Simulation summary

Within PET-OMat-S (machine-learned potential), the (010) monoclinic ordered InP₀.₅Sb₀.₅ surface [#8] (8.8 Å film) is found to have a specific surface energy of 0.40 J/m^2.

orthorhombic Cd₂MgSSe₂ [#44] was studied in r²SCAN, where its calculated band-gap energy equals 1.77 eV.

Within DSH, the point defect V_Pb⁰ in trigonal BaPb₂S₃ [#164] (24-atom cell) is found to have a calculated largest gap near EF of 1.151 eV and a calculated energy of the lowest unoccupied state relative to the highest occupied state of 0.944 eV.

rhombohedral InSc₂Se [#166] was studied in HISS, where its calculated band-gap energy equals 0.00 eV.

the (100) tetragonal ScTeY surface [#129] (10.5 Å film) was studied in GGA-PBEsol, where its density of states within about 0.2 eV of the Fermi energy equals 0.926 states/eV per atom.

The point defect Ru_In in zinc-blende indium(III) antimonide [#216] (1 in 16) was studied in r²SCAN (remark: doubtful), where its substitutional energy equals 2.13 eV.

The point defect V_Se⁰ in monoclinic NbSe₂Te₂Zr [#10] (24-atom cell) was studied in optB88-vdW, where its density of states within about 0.4 eV of the Fermi energy equals 0.499 states/eV per atom.

Within HSE, the point defect Si_O (2-fold site) in palmierite-type Ba₃Nb₂O₈ (1 in 32) is found to have a length of lattice vector a of 6.115 Å, a c of 21.60 Å, a mean distance between the dopant and the closest atom of 2.472 Å and a ΔV/V (per-atom volumes) of 2.481 %.

The point defect Sn_Nb (site 5 of 5) in rhombohedral Co₇Nb₅Ta [#160] (20% Sn) was studied in HSE (remark: doubtful: the cell isn't fully relaxed), where its density of states within about 0.4 eV of the Fermi energy equals 0.546 states/eV per atom, its spin polarization around the Fermi energy equals -3.40 %, its net spin magnetisation per cell equals 15.08 μ_B and its highest spin moment of any atom equals 2.138 μ_B.

The point defect Sb_Ge in tetragonal Ge₂Ru₂Y [#139] (1 in 10) was studied in HSE (remark: doubtful: it includes the strain energy of another functional's geometry), where its substitutional energy equals 0.47 eV.

Within GGA-PBEsol, orthorhombic Rb₂Sb₂Zr [#72] is found to have a directionally averaged hole effective mass (harmonic mean) of 0.313 m_0, a modulus of rigidity (Hill average) of 5.62 GPa, an aggregate Young's modulus Y (VRH) of 15.18 GPa, an ω_max(Γ) of the simulation cell of 247.4 cm-1, a Hill-averaged Poisson ratio of 0.351 and a longitudinal wave speed cL in a polycrystal of 2.482 km/s.

A neutral Mg vacancy (next to 2 Ga and 10 Mg) in Mg14CrGa [P-6m2] (32-atom cell) was studied in r²SCAN+rVV10 (remark: doubtful), where its net spin magnetisation per cell equals 8.172 μ_B.

Within GGA-PBEsol, Na2In2AsP [P-1] is found to have a mean atomic volume of 25.7 Å^3/atom.

Within vdW-DF-cx, the point defect Tl_Hg (site 2 of 2) in tetragonal ordered Hg₀.₇₅Zn₀.₂₅Se [#121] (1 in 12) is found to have a calculated energy of the lowest unoccupied state relative to the highest occupied state of 0.000 eV.

Re replacing Sn in LiNbO3-type zinc tin trioxide (substituted fraction x = 1/8) was studied in r²SCAN (remark: doubtful), where its substitutional energy equals 1.53 eV.

Measurements on TiSe2 (hexagonal, P-3m1) find a density of 5.26 g/cm³. hexagonal titanium diselenide (TiSe₂) [#194] was studied in r²SCAN+D3(BJ), where its length of lattice vector a equals 3.509 Å, its c equals 24.30 Å, its crystal density equals 5.277 g/cm3, its average nearest-neighbor distance ⟨dNN⟩ equals 2.556 Å and its average interlayer distance d equals 6.074 Å.